Simulation summary

Sc$_2$Ti$_4$Sn$_3$C$_3$ (C2/c, no. 15), Mössbauer signal from 119Sn nuclei
functional: DFT (r2SCAN)
mean isomer shift against CaSnO3 or SnO2: 2.11 mm/s